First-principles data

Within SevenNet-l3i5 (machine-learned potential), Pd2AuZn (P4/mmm) is found to have a volume of 16 Å^3/atom.